Compound; Symmetry; Functional; Calculated excess of the least direct gap over the band gap in TASK [eV]
YAlO3 (yttrium orthoaluminate); I4/mcm, No. 140; TASK; 0.04
α-NaFeO2-type KBiSe2; -; TASK; 0.33
Ba3 O9 Sc2 U1; P-3m1, No. 164; TASK; 0.00
ordered Sc0.5Al0.5N; R-3m, No. 166; TASK; 1.90
Hf1 O4 Ra1 Sr1; C2/m, No. 12; TASK; 0.00
Ag1 N2 P1; I-4m2, No. 119; TASK; 0.46
Ag2ReO4; I-42m; TASK; 0.00
Ag4MoO4; F-43m; TASK; 0.09
CaYAlO4 (CALYO); Aem2, No. 39; TASK; 0.00
Li7Mg2F11; P1; TASK; 0.03
MgCN2 (magnesium cyanamide); C2/m, No. 12; TASK; 0.00
O6 Pa1 Ra2 Y1; I4/m, No. 87; TASK; 0.02
BeCN2; I-4m2; TASK; 0.53
La1 Li1 O6 Si2; C2/c, No. 15; TASK; 0.03
Ca1 Cl4 Na2; Imma, No. 74; TASK; 0.00
B1 F5 Na1; P-1, No. 2; TASK; 0.00
Ag5 Cs1 Te3; P4_2/mnm, No. 136; TASK; 0.00
Au1 O6 Ra2 Y1; Fm-3m, No. 225; TASK; 0.00
Al1 Ca1 Lu1 O4; C2/m, No. 12; TASK; 0.73
Br1 Cl6 Ga2 Li1; Cc, No. 9; TASK; 0.01
Cd2 Cs3 Li1 Sn2; C2/m, No. 12; TASK; 0.00
Co1 Li1 O4 Si1; Imma, No. 74; TASK; 0.12
Al1 Ba1 La1 O4; I4mm, No. 107; TASK; 0.11
Be1 Ca3 N4 Si1; C2, No. 5; TASK; 0.01